r²SCAN+U run on monoclinic CaLaCrMoO₆ [Pc] finished: shear elastic modulus = 85 GPa, elastic modulus = 220 GPa
r²SCAN run on rhombohedral TlNi₃S₃ [R3̄] finished: shear elastic modulus = 21 GPa, elastic modulus = 57 GPa
LDA run on pyrite-type ZnSe₂ [Pa3̄] finished: shear elastic modulus = 33 GPa, elastic modulus = 86 GPa
r²SCAN run on cubic TiMnBe₄ [F4̄3m] finished: shear elastic modulus = 142 GPa, elastic modulus = 311 GPa